When the recoil ejection of MgF4 from the surface of initially bare MgO(100) surface with O replaced by 2 F (8.5 per nm²) (kick along the outward normal to the group MgF4 as a whole with ligands that it shared with its neighbours, which has 1 Mg-O and 6 F-Mg bonds to the surface and whose Mg is outermost, 1.41 nm² cell at 0 K) is calculated with PBEsol on r2SCAN geometries (remark: not checked against measurements; may be of another electronic state than r2SCAN's), the frozen-fragment dissociation energy for loss of neutral MgF4 is 17.32 eV.
We ran r2SCAN+rVV10 on r2SCAN geometries on the recoil ejection of O from the surface of bare β-Si3N4(10-10) after 2 N → 3 O substitution at 0.8 nm⁻² (1.32 nm² slab at 0 K, outermost O launched along the outward normal, 2 bonds to substrate Si) (remark: not checked against measurements) and found that its energy cost of removing a neutral oxygen atom with all atomic positions fixed is 8.44 eV.
When the recoil ejection of P from the surface of uncovered InP(110) substrate (P atom 0.01 Å below the topmost atom, with 3 P-In bonds to the surface, recoil along the outward surface normal, 1.47 nm² cell, 0 K) is calculated with HSE06 on r2SCAN geometries (remark: not checked against measurements), the energy cost of removing a neutral phosphorus atom with all atomic positions fixed is 5.44 eV.
We ran r2SCAN+rVV10 on r2SCAN geometries on the recoil ejection of F from the surface of fluorinated α-phase Al2O3(0001), 15.3 bridging fluorine atoms per square nanometre (highest-lying F (2 F-Al bonds to the surface) kicked 50° from the outward normal at a random open azimuth, 1.37 nm² in-plane cell, 0 K) (remark: not checked against measurements) and found that its energy cost of removing a neutral fluorine atom with all atomic positions fixed is 7.93 eV.
We ran RPBE on r2SCAN geometries on the recoil ejection of MoN from the surface of (100) surface of molybdenum, initially bare, with 15.2 nitrogen atoms added per square nanometer (kick along the outward normal to the entire MoN group with the ligands it shares with neighbours, 8 Mo–Mo, 3 Mo–N and 2 N–Mo surface bonds, Mo 1.07 Å beneath the top atom, cell area 0.79 nm², 0 K) (remark: the same calculation in r2SCAN missed its lab check on differences between elements' cohesive energies) and found that its frozen-fragment dissociation energy for loss of neutral MoN is 8.67 eV.
When the recoil ejection of H from the surface of dimerized Si0.5Ge0.5(100) (2×1) with one H adsorbed on every dimer atom (kicked atom H, the highest in the slab, with 1 H-Ge bond to the surface, launched at 50° to the outward surface normal, azimuth random among open directions, cell area 1.22 nm², 0 K) is calculated with r2SCAN+rVV10 on r2SCAN geometries (remark: not checked against measurements), the energy cost of removing a neutral hydrogen atom with all atomic positions fixed is 3.18 eV.
We ran PBEsol on r2SCAN geometries on the recoil ejection of OSiF2(OH) from the surface of α-cristobalite SiO2(101) with 4.9 F per nm², then modified (added HF: 3.7 per nm²) (kick along the outward normal to the group OSiF2(OH) as a whole, which has 1 O-Si bond to the surface and whose O lies 2.60 Å below the highest atom, 1.63 nm² cell at 0 K) (remark: not checked against measurements) and found that its frozen-fragment dissociation energy for loss of neutral OSiF2(OH) is 7.02 eV.
When the recoil ejection of SiBr from the surface of (100) silicon substrate, originally bare with buckled dimers in a p(2×2) pattern, that has taken up 0.8 × 10¹⁴ HBr/cm² (outward momentum normal to the surface imparted to the entire SiBr moiety, attached via 3 Si–Si bonds with its Si lying 2.09 Å beneath the topmost atom, 1.18 nm² simulation cell, 0 K) is calculated with RPBE on r2SCAN geometries (remark: the same calculation in r2SCAN missed its lab check on differences between elements' cohesive energies), the frozen-fragment dissociation energy for loss of neutral SiBr is 5.54 eV.
When the recoil ejection of Zn from the surface of bare zinc-blende ZnS(110) (Zn atom 0.56 Å below the topmost atom, with 3 Zn-S bonds to the surface, recoil along the outward surface normal, 1.22 nm² cell, 0 K) is calculated with RPBE on r2SCAN geometries (remark: not checked against measurements), the energy cost of removing a neutral zinc atom with all atomic positions fixed is 4.24 eV.
When the recoil ejection of Zr from the surface of uncovered ZrN(100) substrate (Zr atom 0.14 Å below the topmost atom, with 5 Zr-N bonds to the surface, recoil along the outward surface normal, 0.84 nm² cell, 0 K) is calculated with PBEsol on r2SCAN geometries (remark: not checked against measurements; the free atom's calculated spin isn't the real one's), the energy cost of removing a neutral zirconium atom with all atomic positions fixed is 11.31 eV.
When the recoil ejection of Cu from the surface of Cu(100) without adsorbates (outermost Cu with 8 Cu–Cu bonds to the surface, kicked 25° from the outward normal at a random open azimuth, 1.01 nm² cell, 0 K) is calculated with r2SCAN+rVV10 on r2SCAN geometries (remark: the same calculation in r2SCAN missed its lab check on differences between elements' cohesive energies), the energy cost of removing a neutral copper atom with all atomic positions fixed is 4.80 eV.
We ran RPBE on r2SCAN geometries on the recoil ejection of F from the surface of initially bare TiN(100) surface with N replaced by 3 F (8.4 per nm²) (topmost F, bonded to 1 surface Ti atom, initial velocity along the outward normal, 0.71 nm² supercell, T = 0 K) (remark: not checked against measurements) and found that its energy cost of removing a neutral fluorine atom with all atomic positions fixed is 6.18 eV.
We ran PBEsol on r2SCAN geometries on the recoil ejection of Ga from the surface of bare GaN(10-10) (kick 25° from the outward normal at a random open azimuth to the Ga atom, which has 3 Ga-N bonds to the surface and lies 0.26 Å below the highest atom, 0.99 nm² cell at 0 K) (remark: not checked against measurements) and found that its energy cost of removing a neutral gallium atom with all atomic positions fixed is 9.34 eV.
We ran r²SCAN on the recoil ejection of HfCl from the surface of rearranged form of bare monoclinic HfO2(001), then modified (O replaced by 2 Cl: 0.9 per nm²) (kick along the outward normal to the group HfCl as a whole, which has 4 Hf-O bonds to the surface and whose Hf lies 1.77 Å below the highest atom, 1.06 nm² cell at 0 K) (remark: not checked against measurements) and found that its frozen-fragment dissociation energy for loss of neutral HfCl is 18.76 eV.
When the recoil ejection of GeCl2 from the surface of clean Ge(100)-p(2×2) buckled-dimer surface after addition of 12.5 Cl atoms per nm² (outward momentum normal to the surface imparted to the entire GeCl2 moiety, attached via 2 Ge–Ge bonds with its Ge lying 1.46 Å beneath the topmost atom, 1.28 nm² simulation cell, 0 K) is calculated with PBEsol on r2SCAN geometries (remark: the same calculation in r2SCAN missed its lab check on differences between elements' cohesive energies), the frozen-fragment dissociation energy for loss of neutral GeCl2 is 2.15 eV.
We ran PBEsol on r2SCAN geometries on the recoil ejection of Br from the surface of (111) surface of aluminum, initially bare, with 3.6 bromine atoms added per square nanometer (topmost Br, bonded to 1 surface Al atom, initial velocity along the outward normal, 0.83 nm² supercell, T = 0 K) (remark: the same calculation in r2SCAN missed its lab check on differences between elements' cohesive energies) and found that its energy cost of removing a neutral bromine atom with all atomic positions fixed is 3.23 eV.
We ran PBEsol on r2SCAN geometries on the recoil ejection of RuO from the surface of (0001) surface of ruthenium, initially bare, with 1.3 oxygen atoms added per square nanometer (kick along the outward normal to the group RuO as a whole with ligands that it shared with its neighbours, which has 9 Ru-Ru and 2 O-Ru bonds to the surface and whose Ru lies 1.09 Å below the highest atom, 0.76 nm² cell at 0 K) (remark: the same calculation in r2SCAN missed its lab check on differences between elements' cohesive energies) and found that its frozen-fragment dissociation energy for loss of neutral RuO is 11.29 eV.